formula	space group	system	theory	remark	result
BaPt2S4	P21/m	positive charge carriers (holes)	HSE06+SOC	-	thermoelectric power at 300 K and a carrier density of 1e+18 cm⁻³ 669 uV/K; thermoelectric power at 300 K and a carrier density of 1e+19 cm⁻³ 470 uV/K; thermoelectric power at 300 K and a carrier density of 1e+20 cm⁻³ 273 uV/K; thermoelectric power at 300 K and a carrier density of 1e+21 cm⁻³ 88 uV/K
BaYCuSe3	Cmcm	positive charge carriers (holes)	r²SCAN+SOC	The undoped crystal's own electrons and holes change the coefficient by 10 μV/K or more up to 10¹⁸ per cm³ at 900 K, and the second set's often at heavier doping and lower temperature too. Those values hang on the gap, and on giving electrons and holes the same relaxation time. r2SCAN usually makes a gap too narrow. HSE06 gives these bands a gap of 1.68 eV	thermoelectric power at 300 K and a carrier density of 1e+18 cm⁻³ 450 uV/K; thermoelectric power at 300 K and a carrier density of 1e+19 cm⁻³ 260 uV/K; thermoelectric power at 300 K and a carrier density of 1e+20 cm⁻³ 119 uV/K; thermoelectric power at 300 K and a carrier density of 1e+21 cm⁻³ 46 uV/K
Ag2AlF5	Immm	positive charge carriers (holes)	r²SCAN+SOC	The holes are so heavy that they may hop rather than move in bands, which the calculation assumes	thermoelectric power at 300 K and a carrier density of 1e+18 cm⁻³ 746 uV/K; thermoelectric power at 300 K and a carrier density of 1e+19 cm⁻³ 548 uV/K; thermoelectric power at 300 K and a carrier density of 1e+20 cm⁻³ 351 uV/K; thermoelectric power at 300 K and a carrier density of 1e+21 cm⁻³ 171 uV/K
ordered GaSb0.5P0.5	I-42d	free carriers (electrons)	r²SCAN+SOC	-	thermoelectric power at 300 K and a carrier density of 1e+18 cm⁻³ -469 uV/K; thermoelectric power at 300 K and a carrier density of 1e+19 cm⁻³ -276 uV/K; thermoelectric power at 300 K and a carrier density of 1e+20 cm⁻³ -117 uV/K; thermoelectric power at 300 K and a carrier density of 1e+21 cm⁻³ -43 uV/K
RbV3O8	P21/m	positive charge carriers (holes)	r²SCAN+SOC	The holes are so heavy that they may hop rather than move in bands, which the calculation assumes	thermoelectric power at 300 K and a carrier density of 1e+18 cm⁻³ 758 uV/K; thermoelectric power at 300 K and a carrier density of 1e+19 cm⁻³ 560 uV/K; thermoelectric power at 300 K and a carrier density of 1e+20 cm⁻³ 362 uV/K; thermoelectric power at 300 K and a carrier density of 1e+21 cm⁻³ 169 uV/K
YIrSi3	I4mm	free carriers (electrons)	r²SCAN+SOC	The undoped crystal's own electrons and holes change the coefficient by 10 μV/K or more up to 10²¹ per cm³ at 300 K, up to 10²¹ at 600 K and up to 10²¹ at 900 K, and the second set's often at heavier doping and lower temperature too. Those values, of which some even have their sign reversed, hang on the overlap, and on giving electrons and holes the same relaxation time. HSE06 gives these bands no gap	thermoelectric power at 300 K and a carrier density of 1e+18 cm⁻³ 2 uV/K; thermoelectric power at 300 K and a carrier density of 1e+19 cm⁻³ 2 uV/K; thermoelectric power at 300 K and a carrier density of 1e+20 cm⁻³ 2 uV/K; thermoelectric power at 300 K and a carrier density of 1e+21 cm⁻³ 1 uV/K
Mg3Al14O24	Cm	free carriers (electrons)	r²SCAN+SOC	-	thermoelectric power at 300 K and a carrier density of 1e+18 cm⁻³ -376 uV/K; thermoelectric power at 300 K and a carrier density of 1e+19 cm⁻³ -188 uV/K; thermoelectric power at 300 K and a carrier density of 1e+20 cm⁻³ -56 uV/K
CaGe4O9	C2	free carriers (electrons)	HSE06+SOC	-	thermoelectric power at 300 K and a carrier density of 1e+18 cm⁻³ -364 uV/K; thermoelectric power at 300 K and a carrier density of 1e+19 cm⁻³ -177 uV/K; thermoelectric power at 300 K and a carrier density of 1e+20 cm⁻³ -51 uV/K